{"formula": "tetragonal Rb2CdSiTe4", "sg": "I-42m", "xc": "DFT-HSE06", "calculated band gap [eV]": 1.87}
{"formula": "orthorhombic ScSbO4", "sg": "Cmmm", "xc": "DD-r2SCANH with spin-orbit coupling", "calculated band gap [eV]": 4.58}
{"formula": "NaCuO2", "sg": "C2/m", "xc": "DFT-HSE06", "calculated band gap [eV]": 2.52}
{"formula": "orthorhombic Cu16Mo7O28(SeO4)", "sg": "I222", "xc": "r2SCANh", "calculated band gap [eV]": 2.34}
{"formula": "monoclinic K2(NO2)(NO3)", "sg": "Cm", "xc": "r2SCAN+rVV10", "calculated band gap [eV]": 3.06}
{"formula": "monoclinic YTiO3F", "sg": "C2/m", "xc": "DFT-HSE06", "calculated band gap [eV]": 5.27}
{"formula": "orthorhombic Pt3Si2", "sg": "Cmcm", "xc": "DFT-PBEsol", "calculated band gap [eV]": 0.00}
{"formula": "CuCdAlTe3", "sg": "I-42d", "xc": "DFT-HSE06", "calculated band gap [eV]": 1.84}
{"formula": "monoclinic Cu2GeO3", "sg": "Cc", "xc": "DFT-HSE06", "calculated band gap [eV]": 1.68}
{"formula": "Mg2ZnSe2S", "sg": "Cmc21", "xc": "G0W0 with spin-orbit coupling", "calculated band gap [eV]": 4.19}
{"formula": "NiIr2", "sg": "I4/mmm", "xc": "DFT-r2SCAN", "calculated band gap [eV]": 0.00}
{"formula": "monoclinic BaPd2S4", "sg": "P21/m", "xc": "DFT-HSE06", "calculated band gap [eV]": 1.76}
{"formula": "monoclinic Li2FeGaO4", "sg": "Pc", "xc": "DFT-HSE06", "calculated band gap [eV]": 4.77}
{"formula": "orthorhombic Sn2(BF4)F3", "sg": "Pnma", "xc": "G0W0 with spin-orbit coupling", "calculated band gap [eV]": 7.32}
{"formula": "tetragonal HoScRh8B8", "sg": "P-4m2", "xc": "DFT-r2SCAN", "remark": "4f levels left out", "calculated band gap [eV]": 0.00}
{"formula": "cubic Ti3AuO", "sg": "Pm-3m", "xc": "DFT-PBEsol", "calculated band gap [eV]": 0.00}
{"formula": "tetragonal Cu7PtP8N16", "sg": "I-4", "xc": "B3LYP", "calculated band gap [eV]": 2.32}
{"formula": "orthorhombic CdGaSbSe", "sg": "Pca21", "xc": "DFT-HSE06", "calculated band gap [eV]": 1.17}
{"formula": "orthorhombic Nd2InTe", "sg": "Cmcm", "xc": "DFT-HSE06", "remark": "4f levels left out", "calculated band gap [eV]": 0.00}
{"formula": "CaZr(BO3)2", "sg": "R-3", "xc": "G0W0 with spin-orbit coupling", "calculated band gap [eV]": 7.49}
{"formula": "rhombohedral Ti3NbC4", "sg": "R-3m", "xc": "DFT-r2SCAN", "calculated band gap [eV]": 0.00}
{"formula": "AgAu3S2", "sg": "R-3m", "xc": "DFT-r2SCAN", "calculated band gap [eV]": 2.30}
{"formula": "monoclinic LaGeSe3", "sg": "P21/c", "xc": "DFT-HSE06", "calculated band gap [eV]": 2.31}
{"formula": "monoclinic Ba2GeTe2Se2", "sg": "P21/m", "xc": "DFT-HSE06", "calculated band gap [eV]": 1.64}
{"formula": "cubic HfNb3C4", "sg": "Pm-3m", "xc": "DFT-r2SCAN", "calculated band gap [eV]": 0.00}
{"formula": "monoclinic RhAs2", "sg": "P21/c", "case": "start: r²SCAN", "xc": "GW (G0W0@r2SCAN)", "calculated band gap [eV]": 0.76, "lab value": "optical gap 1.15 eV (powder, 298 K, diffuse reflectance)"}
{"formula": "tetragonal In7IrAs8S32", "sg": "I-4", "xc": "r2SCAN+rVV10", "calculated band gap [eV]": 0.77}
{"formula": "orthorhombic Ca2HfO4", "sg": "Pbam", "xc": "DD-r2SCANH with spin-orbit coupling", "calculated band gap [eV]": 6.70}
{"formula": "tetragonal RbNbSBr4", "sg": "P4/n", "xc": "DFT-HSE06", "calculated band gap [eV]": 2.81}
{"formula": "tetragonal SrRh2Zn9", "sg": "I41/amd", "xc": "DFT-HSE06", "calculated band gap [eV]": 0.00}
{"formula": "tetragonal K2ZnGeTe4", "sg": "I-42m", "xc": "QSGW", "calculated band gap [eV]": 1.82}
{"formula": "monoclinic Cu2CdSiTe2S2", "sg": "C2", "xc": "DFT-HSE06", "calculated band gap [eV]": 1.66}